Na2Mn(SO4)2 in C2/c / r2SCAN+U / average volume per atom 12.2 Å3/atom